Calculated properties

Crystal	Space group	Functional	Result
BaZn₃F₉	P6/mmm	DFT (r2SCAN)	imaginary part of the interband dielectric function at 0.5 eV 4.4; imaginary part of the interband dielectric function at 0.75 eV 1.5; imaginary part of the interband dielectric function at 1 eV 0.37; imaginary part of the interband dielectric function at 1.25 eV 0.42; imaginary part of the interband dielectric function at 1.5 eV 0.42; imaginary part of the interband dielectric function at 2 eV 0.05
ScZrPdIn	P4mm	DFT (r2SCAN)	imaginary part of the interband dielectric function at 3 eV 11; imaginary part of the interband dielectric function at 5 eV 12
La₂Pd₆AlB	R3̄m	DFT (r2SCAN)	imaginary part of the interband dielectric function at 0.5 eV 50; imaginary part of the interband dielectric function at 0.75 eV 49; imaginary part of the interband dielectric function at 1 eV 38; imaginary part of the interband dielectric function at 1.25 eV 24; imaginary part of the interband dielectric function at 1.5 eV 18; imaginary part of the interband dielectric function at 2 eV 15
Mg₃Au₄Zn	P4/mmm	DFT (r2SCAN)	imaginary part of the interband dielectric function at 3 eV 3.3; imaginary part of the interband dielectric function at 5 eV 2.7